Calculated properties

rhombohedral TaTiB2 (R-3m)
functional: AM05
density of states within about 0.2 eV of the Fermi energy: 0.370 states/eV per atom
average Fermi velocity: 6.486 10⁵ m/s

iron, thin film exposing the (001) face, roughly 8 Å in thickness, outermost Fe sites occupied by Co
functional: LDA
remark: doubtful: the cells may be in different spin or electronic states, so their differences needn't come from the stated change
density of states within about 0.2 eV of the Fermi energy: 1.702 states/eV per atom